First-principles data

Calculations on the etch step (*O)3SiF + HF(g) → (*O)2SiF2 + *OH (HF breaking the Si-O back bond; biaxially strained by -2%) on hydroxylated α-cristobalite SiO2(101) (4.9 OH/nm², single silanols) (1.57 nm² surface cell) with r2SCAN+rVV10 yield a calculated Eg of the thin slab before reaction, surface states included of 6.76 eV, a calculated energy gap Eg of the thin slab with its surface states at the transition state of 6.51 eV and a calculated Eg of the thin slab with adsorbed products, surface states included of 6.82 eV.
With r2SCAN+rVV10, we obtain for the etch step (*N)SiF3 + HCl(g) → *NH + SiClF3(g) (HCl breaking the last Si-N back bond; once the site has reacted with 2 HF; the site also has a dative bond to *NH2) on amorphous Si3N4 with 4.3 NH2 and 4.3 NH per nm² (at the Si that starts bonded to F at 1.61, F at 1.61, F at 1.63, N at 1.73 and N at 2.15 Å, whose 1.73 Å bond breaks, 1.16 nm² cell) (remark: its edge-sharing tetrahedra may be unusually reactive; one patch of a glass that a learned potential made; one site of one small amorphous model; the surface is metastable, as it has a lower form) a calculated gap between the highest occupied and lowest unoccupied levels of the thin slab, surface states included, after the step and loss of any gaseous product of 3.86 eV.
Calculations on the etch step (*Si)(*SiH)2SiF + HF(g) + NH3(g) → (*SiH)2SiF2 + *SiH + NH3(g) (HF breaking the Si-Si back bond, with NH3 as the proton's relay) on Si(110) with a monolayer of H (one on each outermost Si atom) (1.25 nm² surface cell) with r2SCAN+rVV10 (remark: its k-points omit Γ, so the gap may be too wide) yield a calculated Eg of the thin slab before reaction, surface states included of 2.08 eV and a calculated gap between the highest occupied and lowest unoccupied levels of the thin slab, surface states included, after the step and loss of any gaseous product of 2.11 eV.
With HSE06-D3(BJ)//r2SCAN+rVV10, we obtain for a neutral Y atom on Al's site in AlN(000-1) covered with H (H on 75% of the outermost-layer atoms, 1.00 nm² cell) (remark: includes a rearrangement of the surface; its k-points omit Γ, so the gap may be too wide) a calculated gap of the thin slab with its surface states (with Y in the fourth atomic layer) of 3.72 eV, a highest occupied level of the slab (with Y in the fourth atomic layer, relative to vacuum) of -4.43 eV, a lowest unoccupied level of the slab (with Y in the fourth atomic layer, relative to vacuum) of -0.71 eV, a calculated thin-slab energy gap incl. surface states, Y in 6th layer of 3.81 eV, a highest occupied level of the slab (with Y in the sixth atomic layer, relative to vacuum) of -4.57 eV and a lowest unoccupied level of the slab (with Y in the sixth atomic layer, relative to vacuum) of -0.76 eV.
With HSE06-D3(BJ)//r2SCAN+rVV10, we obtain for the etch step *OH + *OH → *O + H2O(g) (H2O forming from OH and a neighbouring OH; once the site has reacted with 2 HBr) on bare bixbyite Y2O3(111) (1.94 nm² cell) (remark: the saddle may be that of another motion) a calculated energy gap Eg of the thin slab with its surface states at the transition state of 4.36 eV.
Calculations on the etch step CH3F(g) → CH3 (on 1 As) + F (on 1 Ga) (CH3F breaking its C-F bond) on adsorbate-free In0.5Ga0.5As(110) (1.46 nm² surface cell) with r2SCAN+rVV10 (remark: its k-points omit Γ, so the gap may be too wide; the alloy is an ordered stand-in) yield a calculated Eg of the thin slab before reaction, surface states included of 1.64 eV, a calculated energy gap Eg of the thin slab with its surface states at the transition state of 1.64 eV and a calculated Eg of the thin slab with adsorbed products, surface states included of 1.63 eV.
With HSE06-D3(BJ)//r2SCAN+rVV10, we obtain for the reaction O-H* + SnCl4 → O-SnCl3* + HCl (first ligand exchange) on hydroxylated α-Al2O3(0001), with 15.3 bridging OH per nm² (1.37 nm² cell) a calculated thin-slab Eg including surface states prior to reaction of 5.65 eV, a vacuum-aligned highest occupied eigenvalue of the initial slab of -6.32 eV, a vacuum-referenced LUMO level of the slab prior to the reaction of -0.67 eV, a calculated E_gap (thin slab, incl. surface states, after reaction, any gas product removed) of 5.35 eV, a post-reaction HOMO level of the slab relative to E_vac (any gaseous by-product removed) of -7.90 eV and an energy of the slab's lowest unoccupied state relative to the vacuum level after reaction and removal of any gas-phase product of -2.55 eV.
Calculations on the etch step CH3F(g) → CH3 (on 1 Ge) + F (on 1 Si) (CH3F breaking its C-F bond) on bare Si0.5Ge0.5(100) surface, buckled-dimer p(2×2) phase (1.22 nm² surface cell) with HSE06-D3(BJ)//r2SCAN+rVV10 (remark: its k-points omit Γ, so the gap may be too wide; one random arrangement of the alloy) yield a calculated Eg of the thin slab before reaction, surface states included of 0.92 eV, a pre-reaction highest occupied energy level of the slab with respect to vacuum of -5.42 eV, an E_LUMO − E_vac of the slab before reaction of -4.51 eV, a calculated energy gap Eg of the thin slab with its surface states at the transition state of 0.94 eV and a calculated Eg of the thin slab with adsorbed products, surface states included of 0.81 eV.
With HSE06-D3(BJ)//r2SCAN+rVV10, we obtain for the etch step *Sn + *OH + HF(g) → *Sn-F + H2O(g) (HF turning OH into H2O; once the site has reacted with 1 HF) on clean rutile SnO2(110) surface (1.29 nm² surface cell) (remark: sensitive to the slab's thickness) a calculated Eg of the thin slab before reaction, surface states included of 2.44 eV, a pre-reaction highest occupied energy level of the slab with respect to vacuum of -8.72 eV, an E_LUMO − E_vac of the slab before reaction of -6.28 eV, a calculated gap between the highest occupied and lowest unoccupied levels of the thin slab, surface states included, after the step and loss of any gaseous product of 2.27 eV, an E_HOMO of the reacted slab (E_vac = 0, any gas product removed) of -9.13 eV and a slab LUMO energy vs. vacuum after reaction, with any gas-phase product removed of -6.86 eV.
With HSE06-D3(BJ)//r2SCAN+rVV10, we obtain for the etch step *GeF + HF(g) → *GeF-F + H (on 1 O) (HF splitting its H-F bond; once the site has reacted with 1 HF) on clean rutile GeO2(110) surface (1.07 nm² surface cell) (remark: other bonds change too; sensitive to the slab's thickness) a calculated energy gap Eg of the thin slab with its surface states at the transition state of 3.47 eV.
Calculations on the etch step (*Ge)(*GeH)2GeH + Br2(g) → (*GeH)2GeHBr + *GeBr (Br2 breaking the Ge-Ge back bond) on Ge(110) with a monolayer of H (one on each outermost Ge atom) (1.36 nm² surface cell) with HSE06-D3(BJ)//r2SCAN+rVV10 (remark: its k-points omit Γ, so the gap may be too wide) yield a calculated Eg of the thin slab before reaction, surface states included of 2.47 eV, a pre-reaction highest occupied energy level of the slab with respect to vacuum of -5.14 eV, an E_LUMO − E_vac of the slab before reaction of -2.67 eV, a calculated gap between the highest occupied and lowest unoccupied levels of the thin slab, surface states included, after the step and loss of any gaseous product of 2.30 eV, an E_HOMO of the reacted slab (E_vac = 0, any gas product removed) of -5.65 eV and a slab LUMO energy vs. vacuum after reaction, with any gas-phase product removed of -3.35 eV.
With HSE06-D3(BJ)//r2SCAN+rVV10, we obtain for the reaction InMe3 → InMe2* + Me* (dissociative adsorption) on bare monoclinic HfO2(-111) (1.31 nm² supercell) (remark: the saddle may be that of another motion) a calculated band gap Eg of the thin slab with surface states at the transition-state geometry of 4.55 eV.
With HSE06-D3(BJ)//r2SCAN+rVV10, we obtain for the reaction PH3(g) + CH3* → PH2* + CH4(g) (exchange with a surface group; the molecule's H atom bonds to the surface group's C atom, and the rest of the molecule stays on the surface) at a surface Ga atom on (110) face of GaP, otherwise bare (hydrogen attached to an adjacent phosphorus atom, in-plane cell area 1.25 nm²) (remark: its k-points omit Γ, so the gap may be too wide) a calculated thin-slab Eg including surface states prior to reaction of 2.38 eV, a vacuum-aligned highest occupied eigenvalue of the initial slab of -5.88 eV, a vacuum-referenced LUMO level of the slab prior to the reaction of -3.49 eV, a calculated band gap Eg of the thin slab with surface states at the transition-state geometry of 2.48 eV, a calculated E_gap (thin slab, incl. surface states, after reaction, any gas product removed) of 2.35 eV and a post-reaction HOMO level of the slab relative to E_vac (any gaseous by-product removed) of -5.98 eV.
Calculations on the reaction O-H* + WF6 → O-WF5* + HF (first ligand exchange) on hydroxylated monoclinic ZrO2(-111), with 2.3 terminal OH, 2.3 bridging OH and 2.3 H2O per nm² (1.33 nm² cell) with r2SCAN+rVV10 yield a calculated thin-slab Eg including surface states prior to reaction of 4.48 eV and a calculated E_gap (thin slab, incl. surface states, after reaction, any gas product removed) of 3.29 eV.
With HSE06-D3(BJ)//r2SCAN+rVV10, we obtain for the reaction As(CH3)3(g) → As(CH3)2* + CH3* (dissociative adsorption; As(CH3)2 goes to the P atom and CH3 to the In atom) at two bonded surface atoms (bare In and bare P) on clean (110) surface of InP (1.47 nm² supercell) (remark: its k-points omit Γ, so the gap may be too wide) a calculated thin-slab Eg including surface states prior to reaction of 2.37 eV, a vacuum-aligned highest occupied eigenvalue of the initial slab of -5.83 eV, a vacuum-referenced LUMO level of the slab prior to the reaction of -3.46 eV, a calculated band gap Eg of the thin slab with surface states at the transition-state geometry of 1.49 eV and a calculated thin-slab Eg including surface states in the adsorbed-product state of 2.44 eV.
Calculations on the etch step *Ga + *AsH2 + HBr(g) → *Ga-Br + AsH3(g) (HBr turning AsH2 into AsH3; once the site has reacted with 2 HBr) on adsorbate-free GaAs(110) (1.35 nm² surface cell) with HSE06-D3(BJ)//r2SCAN+rVV10 (remark: its k-points omit Γ, so the gap may be too wide) yield a calculated Eg of the thin slab before reaction, surface states included of 2.07 eV, a pre-reaction highest occupied energy level of the slab with respect to vacuum of -6.02 eV, an E_LUMO − E_vac of the slab before reaction of -3.95 eV, a calculated energy gap Eg of the thin slab with its surface states at the transition state of 2.08 eV, a calculated gap between the highest occupied and lowest unoccupied levels of the thin slab, surface states included, after the step and loss of any gaseous product of 1.98 eV and an E_HOMO of the reacted slab (E_vac = 0, any gas product removed) of -6.28 eV.
Calculations on the etch step (*N)(*O)2Si(NH2) + HCl(g) → (*N)(*O)2SiCl + NH3(g) (HCl replacing NH2) on amorphous Si2N2O surface bearing 1.7 NH2 groups, 3.4 OH groups and 3.4 NH groups per square nanometer (Si site with initial bond lengths Si-O 1.63, 1.64 Å and Si-N 1.71, 1.72 Å, breaking the 1.71 Å bond, 1.18 nm² cell) with HSE06-D3(BJ)//r2SCAN+rVV10 (remark: one patch of a glass that a learned potential made; one site of one small amorphous model; the saddle covers only a later part of the step; the surface is metastable, as it has a lower form) yield a calculated energy gap Eg of the thin slab with its surface states at the transition state of 5.04 eV.
With HSE06-D3(BJ)//r2SCAN+rVV10, we obtain for the etch step SF4(g) → 2 F (each on 1 Al) + SF2 (on 1 N), with the surface's Al-N formed, and Al-N parted (SF4 breaking its S-F bond) on adsorbate-free AlN(10-10) (0.93 nm² surface cell) (remark: crowded by its periodic images) a calculated Eg of the thin slab before reaction, surface states included of 3.89 eV, a pre-reaction highest occupied energy level of the slab with respect to vacuum of -6.34 eV, an E_LUMO − E_vac of the slab before reaction of -2.45 eV and a calculated Eg of the thin slab with adsorbed products, surface states included of 3.98 eV.
With HSE06-D3(BJ)//r2SCAN+rVV10, we obtain for the etch step (*C)3SiH + H2O2(g) → (*C)2SiH(OH) + *C(OH) (H2O2 breaking the Si-C back bond) on 4H-SiC(0001), with one H on each top Si atom (0.98 nm² cell) (remark: on the hexagonally stacked one of this polytype's two terraces) a calculated Eg of the thin slab before reaction, surface states included of 3.44 eV, a pre-reaction highest occupied energy level of the slab with respect to vacuum of -6.51 eV and an E_LUMO − E_vac of the slab before reaction of -3.07 eV.
With HSE06-D3(BJ)//r2SCAN+rVV10, we obtain for a neutral S atom on Si's site in H-covered Si(001)-2×1, strained by −3.0% in its plane (2.22 nm² cell) (remark: a carrier lies partly on the slab's underside; includes a rearrangement of the surface; its electronic state is in doubt; its k-points omit Γ, so the gap may be too wide) a calculated gap of the thin slab with its surface states (with S in the ninth atomic layer) of 0.38 eV, a highest occupied level of the slab (with S in the ninth atomic layer, relative to vacuum) of -3.95 eV and a lowest unoccupied level of the slab (with S in the ninth atomic layer, relative to vacuum) of -3.57 eV.